Crystal & System & Method & Remark & Result \\
\hline
SiO2-covered Si3N4 & added O atom (bonded to 2 Si at 1.64 to 1.67 Å with an angle of 95°; 3.2 Å into the amorphous Si3N4 from the interface) at interstitial O (charge -2; 3.2 Å into the amorphous Si3N4 from the interface) in a stack & HSE & one small model of the interface; not converged with the cell's size & ground-state IAO charge of O -0.91 e \\
fluorinated α-Al2O3(0001), with 15.3 F per nm² & ligand transfer F* + AlH(CH3)2 → H* + AlF(CH3)2, which hands H to a top Al atom (originally bonded to 3 O and 3 F), 1.37 nm² cell & RPBE//r²SCAN+rVV10 & not checked against measurements & E_ads of the reactant prior to reaction (more negative = stronger binding) 0.23 eV; E_rxn, isolated reactants to isolated products -0.09 eV; E(adsorbed products) − E(separated reactants) 0.12 eV; E_des of the gaseous product -0.21 eV \\